Computed values

Task: estimate the scalar-relativistic CCSD(T) result for an isolated pair of neutral In and Os atoms (lowest electronic state found, relative to the separate atoms) (remark: not checked against measurements).
Answer: interaction energy at a separation of 0.9 Å 455.0 eV and interaction energy at a separation of 1 Å 286.6 eV

Task: estimate the scalar-relativistic CCSD(T) result for an isolated system of one neutral aluminum atom and one neutral iodine atom (lowest-lying state found, measured from the free-atom dissociation limit) (remark: not checked against measurements).
Answer: interaction energy at a separation of 0.7 Å 477.1 eV, interaction energy at a separation of 0.8 Å 293.8 eV, interaction energy at a separation of 0.9 Å 185.8 eV, interaction energy at a separation of 1 Å 122.0 eV, interaction energy at a separation of 1.1 Å 82.82 eV and interaction energy at a separation of 1.2 Å 57.29 eV

Task: estimate the scalar-relativistic LDA result for an isolated pair of neutral Ni and Kr atoms (lowest electronic state found, relative to the separate atoms) (remark: not checked against measurements).
Answer: interaction energy at a separation of 1.2 Å 38.18 eV, interaction energy at a separation of 1.3 Å 23.30 eV, interaction energy at a separation of 1.4 Å 13.86 eV, interaction energy at a separation of 1.5 Å 7.901 eV, interaction energy at a separation of 1.6 Å 4.192 eV and interaction energy at a separation of 1.8 Å 0.651 eV

Q: What does scalar-relativistic r²SCAN give for an isolated system of one neutral mercury atom and one neutral bismuth atom (lowest-lying state found, measured from the free-atom dissociation limit) (remark: not checked against measurements)?
A: The interaction energy at a separation of 0.45 Å is 8522.9 eV, the interaction energy at a separation of 0.5 Å is 5973.3 eV, the interaction energy at a separation of 0.6 Å is 3197.6 eV, the interaction energy at a separation of 0.7 Å is 1838.3 eV, the interaction energy at a separation of 0.8 Å is 1098.0 eV and the interaction energy at a separation of 0.9 Å is 677.7 eV.

Task: estimate the scalar-relativistic Hartree-Fock result for an isolated pair of neutral O and Lu atoms (lowest electronic state found, relative to the separate atoms) (remark: not checked against measurements).
Answer: interaction energy at a separation of 1.1 Å 26.32 eV, interaction energy at a separation of 1.2 Å 14.25 eV, interaction energy at a separation of 1.3 Å 6.639 eV, interaction energy at a separation of 1.4 Å 1.786 eV and interaction energy at a separation of 1.5 Å -1.211 eV

Task: estimate the scalar-relativistic Hartree-Fock result for an isolated system of one neutral nitrogen atom and one neutral tin atom (lowest-lying state found, measured from the free-atom dissociation limit) (remark: not checked against measurements).
Answer: interaction energy at a separation of 0.15 Å 11438.0 eV, interaction energy at a separation of 0.2 Å 6662.7 eV, interaction energy at a separation of 0.25 Å 4137.8 eV, interaction energy at a separation of 0.3 Å 2712.8 eV, interaction energy at a separation of 0.35 Å 1874.7 eV and interaction energy at a separation of 0.4 Å 1352.1 eV

Q: What does scalar-relativistic ωB97M-V give for an isolated pair of neutral Mg and Ba atoms (lowest electronic state found, relative to the separate atoms) (remark: not checked against measurements)?
A: The interaction energy at a separation of 3 Å is 0.939 eV, the interaction energy at a separation of 3.25 Å is 0.471 eV and the interaction energy at a separation of 3.5 Å is 0.202 eV.

Q: What does scalar-relativistic Hartree-Fock give for an isolated system of one neutral cobalt atom and one neutral xenon atom (lowest-lying state found, measured from the free-atom dissociation limit) (remark: not checked against measurements)?
A: The interaction energy at a separation of 1.3 Å is 49.25 eV, the interaction energy at a separation of 1.4 Å is 34.18 eV, the interaction energy at a separation of 1.5 Å is 24.41 eV, the interaction energy at a separation of 1.6 Å is 17.71 eV, the interaction energy at a separation of 1.8 Å is 9.482 eV and the interaction energy at a separation of 2 Å is 5.665 eV.

Q: What does scalar-relativistic LDA give for an isolated system of one neutral krypton atom and one neutral antimony atom (lowest-lying state found, measured from the free-atom dissociation limit) (remark: not checked against measurements)?
A: The interaction energy at a separation of 0.3 Å is 10797.3 eV, the interaction energy at a separation of 0.35 Å is 7370.0 eV, the interaction energy at a separation of 0.4 Å is 5157.1 eV, the interaction energy at a separation of 0.45 Å is 3641.1 eV, the interaction energy at a separation of 0.5 Å is 2655.4 eV and the interaction energy at a separation of 0.6 Å is 1524.8 eV.

Q: What does scalar-relativistic MP2 give for an isolated system of one neutral boron atom and one neutral phosphorus atom (lowest-lying state found, measured from the free-atom dissociation limit) (remark: not checked against measurements)?
A: The interaction energy at a separation of 0.07 Å is 9752.6 eV, the interaction energy at a separation of 0.1 Å is 5797.4 eV, the interaction energy at a separation of 0.125 Å is 4077.6 eV, the interaction energy at a separation of 0.2 Å is 1838.6 eV, the interaction energy at a separation of 0.25 Å is 1218.9 eV and the interaction energy at a separation of 0.3 Å is 837.7 eV.

Task: estimate the scalar-relativistic PBE0 result for an isolated system of one neutral carbon atom and one neutral xenon atom (lowest-lying state found, measured from the free-atom dissociation limit) (remark: not checked against measurements).
Answer: interaction energy at a separation of 0.15 Å 10567.6 eV, interaction energy at a separation of 0.2 Å 6124.0 eV, interaction energy at a separation of 0.25 Å 3798.5 eV, interaction energy at a separation of 0.3 Å 2504.8 eV, interaction energy at a separation of 0.35 Å 1748.0 eV and interaction energy at a separation of 0.4 Å 1270.4 eV

Q: What does scalar-relativistic r²SCAN give for an isolated pair of neutral Pd and Pt atoms (lowest electronic state found, relative to the separate atoms) (remark: not checked against measurements; lacks spin-orbit coupling, which matters here)?
A: The interaction energy at a separation of 1.1 Å is 164.9 eV, the interaction energy at a separation of 1.2 Å is 104.4 eV, the interaction energy at a separation of 1.3 Å is 65.80 eV, the interaction energy at a separation of 1.4 Å is 40.96 eV, the interaction energy at a separation of 1.5 Å is 24.78 eV and the interaction energy at a separation of 1.6 Å is 14.39 eV.

Q: What does scalar-relativistic CCSD(T) give for an isolated system of one neutral phosphorus atom and one neutral germanium atom (lowest-lying state found, measured from the free-atom dissociation limit) (remark: not checked against measurements)?
A: The interaction energy at a separation of 1.8 Å is -1.945 eV and the interaction energy at a separation of 2 Å is -2.959 eV.

Task: estimate the scalar-relativistic MP2 result for an isolated system of one neutral hydrogen atom and one neutral niobium atom (lowest-lying state found, measured from the free-atom dissociation limit) (remark: not checked against measurements).
Answer: interaction energy at a separation of 0.25 Å 542.1 eV, interaction energy at a separation of 0.3 Å 375.5 eV, interaction energy at a separation of 0.35 Å 271.5 eV, interaction energy at a separation of 0.4 Å 200.3 eV, interaction energy at a separation of 0.45 Å 149.0 eV and interaction energy at a separation of 0.5 Å 111.5 eV

Q: What does scalar-relativistic CCSD(T) give for an isolated pair of neutral Si and Zn atoms (lowest electronic state found, relative to the separate atoms) (remark: not checked against measurements)?
A: The interaction energy at a separation of 0.5 Å is 820.0 eV, the interaction energy at a separation of 0.6 Å is 480.8 eV, the interaction energy at a separation of 0.7 Å is 278.9 eV, the interaction energy at a separation of 0.8 Å is 161.8 eV, the interaction energy at a separation of 0.9 Å is 97.55 eV and the interaction energy at a separation of 1 Å is 61.57 eV.

Q: What does scalar-relativistic ωB97M-V give for an isolated system of one neutral hydrogen atom and one neutral phosphorus atom (lowest-lying state found, measured from the free-atom dissociation limit) (remark: not checked against measurements)?
A: The interaction energy at a separation of 0.25 Å is 252.2 eV, the interaction energy at a separation of 0.3 Å is 178.3 eV, the interaction energy at a separation of 0.35 Å is 132.1 eV, the interaction energy at a separation of 0.4 Å is 100.5 eV, the interaction energy at a separation of 0.45 Å is 77.35 eV and the interaction energy at a separation of 0.5 Å is 59.60 eV.

Task: estimate the scalar-relativistic LDA result for an isolated system of one neutral tin atom and one neutral bismuth atom (lowest-lying state found, measured from the free-atom dissociation limit) (remark: not checked against measurements).
Answer: interaction energy at a separation of 0.4 Å 8946.0 eV, interaction energy at a separation of 0.45 Å 6285.4 eV, interaction energy at a separation of 0.5 Å 4573.5 eV, interaction energy at a separation of 0.6 Å 2580.4 eV, interaction energy at a separation of 0.7 Å 1501.4 eV and interaction energy at a separation of 0.8 Å 908.0 eV

Q: What does scalar-relativistic ωB97M-V give for an isolated pair of neutral Ca and Br atoms (lowest electronic state found, relative to the separate atoms) (remark: not checked against measurements)?
A: The interaction energy at a separation of 1.2 Å is 59.23 eV, the interaction energy at a separation of 1.3 Å is 40.95 eV, the interaction energy at a separation of 1.4 Å is 28.43 eV, the interaction energy at a separation of 1.5 Å is 19.21 eV, the interaction energy at a separation of 1.6 Å is 12.41 eV and the interaction energy at a separation of 1.8 Å is 3.879 eV.

Q: What does scalar-relativistic MP2 give for an isolated system of one neutral sodium atom and one neutral potassium atom (lowest-lying state found, measured from the free-atom dissociation limit) (remark: not checked against measurements)?
A: The interaction energy at a separation of 2.6 Å is 0.062 eV and the interaction energy at a separation of 2.8 Å is -0.182 eV.

Q: What does scalar-relativistic r²SCAN give for an isolated pair of neutral Cl and Cr atoms (lowest electronic state found, relative to the separate atoms) (remark: not checked against measurements)?
A: The interaction energy at a separation of 1.8 Å is -2.220 eV and the interaction energy at a separation of 2 Å is -3.642 eV.

Task: estimate the scalar-relativistic CCSD(T) result for an isolated system of one neutral aluminum atom and one neutral xenon atom (lowest-lying state found, measured from the free-atom dissociation limit) (remark: not checked against measurements).
Answer: interaction energy at a separation of 1.2 Å 68.03 eV, interaction energy at a separation of 1.3 Å 49.29 eV, interaction energy at a separation of 1.4 Å 35.62 eV, interaction energy at a separation of 1.5 Å 25.61 eV, interaction energy at a separation of 1.6 Å 18.36 eV and interaction energy at a separation of 1.8 Å 9.434 eV

Task: estimate the scalar-relativistic MP2 result for an isolated system of one neutral nickel atom and one neutral zirconium atom (lowest-lying state found, measured from the free-atom dissociation limit) (remark: not checked against measurements; less sure, as one determinant describes the pair poorly).
Answer: interaction energy at a separation of 0.9 Å 172.4 eV, interaction energy at a separation of 1 Å 101.7 eV and interaction energy at a separation of 1.1 Å 59.81 eV

Q: What does scalar-relativistic MP2 give for an isolated system of one neutral rhenium atom and one neutral platinum atom (lowest-lying state found, measured from the free-atom dissociation limit) (remark: not checked against measurements; lacks spin-orbit coupling, which matters here; less sure, as one determinant describes the pair poorly)?
A: The interaction energy at a separation of 2.2 Å is -3.100 eV.

Q: What does scalar-relativistic r²SCAN give for an isolated system of one neutral yttrium atom and one neutral cadmium atom (lowest-lying state found, measured from the free-atom dissociation limit) (remark: not checked against measurements)?
A: The interaction energy at a separation of 0.3 Å is 11038.3 eV, the interaction energy at a separation of 0.35 Å is 7563.2 eV, the interaction energy at a separation of 0.4 Å is 5284.7 eV, the interaction energy at a separation of 0.45 Å is 3731.9 eV, the interaction energy at a separation of 0.5 Å is 2722.3 eV and the interaction energy at a separation of 0.6 Å is 1561.7 eV.